Simulation summary

With DFT-HSE06, we obtain for a hexagonal Au1 P1 Sr1(11-20) slab [#187] (4.3 Å thick film) a computed band gap E_g of 0.77 eV.